compound  space group  system  theory  result
ordered Hf0.5Zr0.5SnTe4  -  2D sheet  GGA-PBEsol  workfunction 5.18 eV
OPd2Se  Fmmm  -  GGA-PBEsol  ΔH_mix relative to PdO (P42/mmc) and PdSe (P42/mmc) 174.8 meV per atom